DFT results

The (100) surface plane of CoBaTe2O8 [C2/m, #12] (slab thickness = 8.4 Å) was studied in HSE06 hybrid DFT, where its surface energy equals 0.72 J/m2.
Within r2SCAN+rVV10, the (100) surface plane of SnNi8As2 [P-1, #2] (slab thickness = 8.2 Å) (remark: doubtful: it includes the strain energy of another functional's geometry) is found to have a surface energy of 1.71 J/m2.
The (101) surface of Co2Fe [I4/mcm] (3.4 Å film) was studied in DFT (PBEsol), where its surface energy equals 2.21 J/m2.
Within DFT-LDA, the (010) surface plane of Al2Au4Sr3 [C2/m, #12] (slab thickness = 9.1 Å) (remark: doubtful: it includes the strain energy of another functional's geometry) is found to have a surface energy of 1.12 J/m2.
Within r2SCAN meta-GGA, the (11-20) surface plane of AlRhCa2 [R3m, #160] (slab thickness = 8.4 Å) is found to have a surface energy of 0.85 J/m2.
Within r2SCAN+rVV10, the (110) surface plane of PdCoV2 [P4/mmm, #123] (slab thickness = 3.7 Å) is found to have a surface energy of 2.83 J/m2.
The (11-20) surface plane of U2PN2 [P-3m1, #164] (slab thickness = 3.7 Å) was studied in DFT (PBEsol), where its surface energy equals 1.70 J/m2.
The (100) surface plane of AlCu2LaMg [I-4m2, #119] (slab thickness = 6.2 Å) was studied in r2SCAN+SOC, where its surface energy equals 1.17 J/m2.
Within PET-MAD-S 1.6 (machine-learned potential), the (110) surface of MgLa2Al [P4/mmm] (8.0 Å film) is found to have a surface energy of 0.84 J/m2.
Within HSE12s, the (10-10) surface plane of Cu2BaSi [P6_3/mmc, #194] (slab thickness = 10.7 Å) (remark: doubtful: it includes the strain energy of another functional's geometry) is found to have a surface energy of 0.91 J/m2.
The (100) surface plane of Zn2HgSSe2 [I-4m2, #119] (slab thickness = 8.0 Å) was studied in SevenNet-l3i5 (machine-learned potential), where its surface energy equals 0.24 J/m2.
Within PET-MAD-S 1.6 (machine-learned potential), the (110) surface plane of GaHfSc2 [P4/mmm, #123] (slab thickness = 9.0 Å) is found to have a surface energy of 1.33 J/m2.